Computed values

## spinel TiS2
DFT-r2SCAN results
shear elastic modulus: 34.3 GPa
Young's modulus of elasticity: 84.8 GPa
Poisson's ratio ν: 0.24
calculated density: 3.15 g/cm³
B: 53.9 GPa
universal anisotropic index: 0.38
expt.: TiS2 (P-3m1): density = 3.22 g/cm³ (approximate), bulk modulus = 45.9 GPa

## orthorhombic Sr2MgBiSb (No. 36)
r²SCAN+rVV10 results
shear elastic modulus: 20.4 GPa
Young's modulus of elasticity: 50.8 GPa
Poisson's ratio ν: 0.25
calculated density: 5.08 g/cm³
B: 31.8 GPa
universal anisotropic index: 0.86

## tetragonal ScPt2Ga7 (No. 139)
DFT-r2SCAN results
shear elastic modulus: 45.2 GPa
Young's modulus of elasticity: 119 GPa
Poisson's ratio ν: 0.32
calculated density: 8.88 g/cm³
B: 108 GPa
universal anisotropic index: 0.34

## monoclinic Y6C2PSe3 (No. 12)
DFT-r2SCAN results
shear elastic modulus: 67.1 GPa
Young's modulus of elasticity: 163 GPa
Poisson's ratio ν: 0.22
calculated density: 5.36 g/cm³
B: 95.5 GPa
universal anisotropic index: 0.22

## orthorhombic IrPtZnGa (No. 47)
DFT-r2SCAN results
shear elastic modulus: 74.7 GPa
Young's modulus of elasticity: 201 GPa
Poisson's ratio ν: 0.35
calculated density: 15.5 g/cm³
B: 219 GPa
universal anisotropic index: 1.4

## triclinic CaMn2Si4O12 (No. 1)
r²SCAN+U results
shear elastic modulus: 51.9 GPa
Young's modulus of elasticity: 135 GPa
Poisson's ratio ν: 0.30
calculated density: 3.50 g/cm³
B: 107 GPa
universal anisotropic index: 0.90

## La4Pd2Sn5 (C2/m)
DFT-r2SCAN results
shear elastic modulus: 33.6 GPa
Young's modulus of elasticity: 86.4 GPa
Poisson's ratio ν: 0.29
calculated density: 7.47 g/cm³
B: 67.5 GPa
universal anisotropic index: 0.37

## tetragonal La2ZrIrAs2O2 (No. 115)
DFT-r2SCAN results
shear elastic modulus: 42.8 GPa
Young's modulus of elasticity: 112 GPa
Poisson's ratio ν: 0.30
calculated density: 7.89 g/cm³
B: 91.9 GPa
universal anisotropic index: 0.27

## tetragonal Ti2NiPt (No. 123)
DFT-r2SCAN results
shear elastic modulus: 76.4 GPa
Young's modulus of elasticity: 202 GPa
Poisson's ratio ν: 0.32
calculated density: 10.1 g/cm³
B: 186 GPa
universal anisotropic index: 0.88

## BeSiSb2 (I-42d)
r²SCAN+rVV10 results
shear elastic modulus: 45.0 GPa
Young's modulus of elasticity: 109 GPa
Poisson's ratio ν: 0.22
calculated density: 4.79 g/cm³
B: 64.2 GPa
universal anisotropic index: 0.30

## tetragonal Ca2AgAl7 (No. 115)
DFT-r2SCAN results
shear elastic modulus: 37.9 GPa
Young's modulus of elasticity: 95.0 GPa
Poisson's ratio ν: 0.25
calculated density: 3.02 g/cm³
B: 63.5 GPa
universal anisotropic index: 0.31

## CuSiO3·H2O dioptase
DFT-r2SCAN results
shear elastic modulus: 43.7 GPa
Young's modulus of elasticity: 114 GPa
Poisson's ratio ν: 0.31
calculated density: 3.30 g/cm³
B: 99.6 GPa
universal anisotropic index: 0.45
expt.: density = 3.3 g/cm³ (dioptase, natural mineral, specific gravity)

## cubic MnCo3N (No. 221)
DFT-r2SCAN results
shear elastic modulus: 121 GPa
Young's modulus of elasticity: 306 GPa
Poisson's ratio ν: 0.27
calculated density: 7.76 g/cm³
B: 219 GPa
universal anisotropic index: 0.11

## monoclinic Ta4Nb4Mo3 (No. 12)
DFT-r2SCAN results
shear elastic modulus: 52.6 GPa
Young's modulus of elasticity: 146 GPa
Poisson's ratio ν: 0.38
calculated density: 12.1 g/cm³
B: 207 GPa
universal anisotropic index: 0.48

## rhombohedral LaYTeSe (No. 160)
r²SCAN+rVV10 results
shear elastic modulus: 37.5 GPa
Young's modulus of elasticity: 95.5 GPa
Poisson's ratio ν: 0.27
calculated density: 6.30 g/cm³
B: 69.6 GPa
universal anisotropic index: 0.86

## monoclinic In2VF6 (No. 14)
r²SCAN+U results
shear elastic modulus: 11.8 GPa
Young's modulus of elasticity: 29.8 GPa
Poisson's ratio ν: 0.26
calculated density: 4.26 g/cm³
B: 17.7 GPa
universal anisotropic index: 1.3

## rhombohedral Cu3TaSe3S (No. 160)
DFT-r2SCAN results
shear elastic modulus: 25.2 GPa
Young's modulus of elasticity: 62.4 GPa
Poisson's ratio ν: 0.24
calculated density: 5.98 g/cm³
B: 39.2 GPa
universal anisotropic index: 0.31

## tetragonal Pd4Si (No. 125)
DFT-r2SCAN results
shear elastic modulus: 39.1 GPa
Young's modulus of elasticity: 109 GPa
Poisson's ratio ν: 0.39
calculated density: 10 g/cm³
B: 170 GPa
universal anisotropic index: 0.83
expt.: Pd4Si (amorphous): shear modulus = 35.5 GPa (293 K), Young's modulus = 88 GPa, Poisson's ratio = 0.416 (293 K), density = 10.25 g/cm³, bulk modulus = 182 GPa (293 K)

## tetragonal La2PdAl10 (No. 139)
DFT-r2SCAN results
shear elastic modulus: 47.9 GPa
Young's modulus of elasticity: 120 GPa
Poisson's ratio ν: 0.25
calculated density: 4.13 g/cm³
B: 80.8 GPa
universal anisotropic index: 0.06

## tetragonal UNi4P2 (No. 136)
DFT-r2SCAN results
shear elastic modulus: 72.7 GPa
Young's modulus of elasticity: 193 GPa
Poisson's ratio ν: 0.33
calculated density: 9.87 g/cm³
B: 187 GPa
universal anisotropic index: 0.48

## monoclinic Ca3CuSi3 (No. 12)
DFT-r2SCAN results
shear elastic modulus: 44.0 GPa
Young's modulus of elasticity: 105 GPa
Poisson's ratio ν: 0.19
calculated density: 2.98 g/cm³
B: 54.9 GPa
universal anisotropic index: 0.34

## tetragonal MgPdPt4Sb (No. 123)
DFT-r2SCAN results
shear elastic modulus: 68.6 GPa
Young's modulus of elasticity: 182 GPa
Poisson's ratio ν: 0.33
calculated density: 14.5 g/cm³
B: 180 GPa
universal anisotropic index: 0.49

## tetragonal Mg4AuGa3 (No. 123)
DFT-r2SCAN results
shear elastic modulus: 19.1 GPa
Young's modulus of elasticity: 52.1 GPa
Poisson's ratio ν: 0.36
calculated density: 5.73 g/cm³
B: 62.0 GPa
universal anisotropic index: 4.3

## CrTiV2O6 (R3)
r²SCAN+U results
shear elastic modulus: 88.9 GPa
Young's modulus of elasticity: 235 GPa
Poisson's ratio ν: 0.32
calculated density: 4.87 g/cm³
B: 216 GPa
universal anisotropic index: 0.17

## ZrFeIn5 (P4/mmm)
DFT-r2SCAN results
shear elastic modulus: 36.9 GPa
Young's modulus of elasticity: 95.9 GPa
Poisson's ratio ν: 0.30
calculated density: 7.97 g/cm³
B: 79.6 GPa
universal anisotropic index: 0.11

## orthorhombic MgFe2Al10 (No. 63)
DFT-r2SCAN results
shear elastic modulus: 63.1 GPa
Young's modulus of elasticity: 155 GPa
Poisson's ratio ν: 0.23
calculated density: 3.42 g/cm³
B: 95.4 GPa
universal anisotropic index: 0.08

## monoclinic Y6AgS5 (No. 12)
DFT-r2SCAN results
shear elastic modulus: 48.1 GPa
Young's modulus of elasticity: 122 GPa
Poisson's ratio ν: 0.27
calculated density: 5.07 g/cm³
B: 88.2 GPa
universal anisotropic index: 1.1

## full-Heusler Co2HfGa
DFT-r2SCAN results
shear elastic modulus: 95.3 GPa
Young's modulus of elasticity: 239 GPa
Poisson's ratio ν: 0.26
calculated density: 11.1 g/cm³
B: 164 GPa
universal anisotropic index: 0.16

## rhombohedral KNaPb2Cl6 (No. 146)
r²SCAN+rVV10 results
shear elastic modulus: 5.4 GPa
Young's modulus of elasticity: 15.0 GPa
Poisson's ratio ν: 0.39
calculated density: 3.78 g/cm³
B: 22.9 GPa
universal anisotropic index: 1.3

## tetragonal Y4CoIn3 (No. 123)
DFT-r2SCAN results
shear elastic modulus: 35.8 GPa
Young's modulus of elasticity: 90.8 GPa
Poisson's ratio ν: 0.27
calculated density: 6.35 g/cm³
B: 65.1 GPa
universal anisotropic index: 0.88

## rhombohedral ordered Cd0.5Zn0.5Se (No. 160)
r²SCAN+rVV10 results
shear elastic modulus: 20.0 GPa
Young's modulus of elasticity: 53.9 GPa
Poisson's ratio ν: 0.35
calculated density: 5.51 g/cm³
B: 58.9 GPa
universal anisotropic index: 1.0

## ilmenite-type CoTiO3
r²SCAN+U results
shear elastic modulus: 76.8 GPa
Young's modulus of elasticity: 204 GPa
Poisson's ratio ν: 0.32
calculated density: 4.97 g/cm³
B: 191 GPa
universal anisotropic index: 0.29
expt.: density = 5 g/cm³